When bis(acetylacetonato)dicarbonylruthenium adsorbed on Cu2O(100) model of the Cu native oxide, with 5.6 bridging OH sites per nm² (1.43 nm² cell, gas at 10 Pa) is calculated with transition-state theory on rev-vdW-DF2//r²SCAN+rVV10 (remark: not checked against measurements), the log₁₀ of the equilibrium fractional surface coverage of the undissociated molecule at 250 °C, reactions excluded is -7.8.